Q: What does hybrid DFT (HSE06) give for Li2(BH4)Br (Pna21)?
A: The calculated bandgap is 7.27 eV.

Task: estimate the hybrid DFT (HSE06) result for KYAs2O7 (No. 5).
Answer: calculated bandgap 5.89 eV